Simulation summary

r²SCAN run on Ba3Pt4In2Ga2 (space group P-3m1, #164) finished: electrons per atom (filled shells, In 5p) = 1.9, band centre from the Fermi level (filled shells, In 5p) = -3.39 eV, electrons per atom (filled shells, Ga 4s) = 1.6, band centre from the Fermi level (filled shells, Ga 4s) = -6.26 eV, electrons per atom (filled shells, Ga 4p) = 2.3, band centre from the Fermi level (filled shells, Ga 4p) = -2.52 eV
r²SCAN run on CaMgSn (space group Pnma, #62) finished: electrons per atom (filled shells, Sn 5s) = 1.7, band centre from the Fermi level (filled shells, Sn 5s) = -7.63 eV, electrons per atom (filled shells, Sn 5p) = 4.5, band centre from the Fermi level (filled shells, Sn 5p) = -2.16 eV